Within DFT-PBEsol, CsNa$_{2}$AsSe$_{4}$ [I$\bar{4}$2m] is found to have a formation enthalpy of -0.7 eV per atom. TiTa$_{2}$WS$_{8}$ (titanium tantalum tungsten sulfide) [P2/m] was studied in r2SCAN+D3(BJ), where its formation enthalpy equals -1.2 eV per atom. Si$_{3}$Se$_{4}$ [C2/m] was studied in hybrid DFT (HSE06) (remark: doubtful: it includes the strain energy of another functional's geometry), where its formation enthalpy equals 0.0 eV per atom. the Ca-In-Pb compound CaIn$_{2}$Pb [P4/mmm] was studied in LAK, where its formation enthalpy equals -0.3 eV per atom.